IrCuSn4 [#123] by PET-OMat-S (machine-learned potential) → modulus of rigidity (Hill average) 20.82 GPa, VRH-averaged elastic modulus E 57.56 GPa, single-crystal elastic constant C11 113.6 GPa, single-crystal elastic constant C12 83.78 GPa, single-crystal elastic constant C13 56.42 GPa, single-crystal elastic constant C33 115.1 GPa
ScRhNiCu [#216] by HISS (remark: without LO-TO splitting) → highest-frequency Γ mode without LO–TO splitting 232 cm⁻¹
ordered PtSe1.5Te0.5 [#156], at 1 gigapascals by rVV10 (remark: without LO-TO splitting) → highest-frequency Γ mode without LO–TO splitting 201 cm⁻¹
Al3NiPt4 [#139] by PBEsol → transverse wave speed cT in a polycrystalline solid 2.484 km s⁻¹, Debye temperature ΘD from the average sound velocity 345.9 K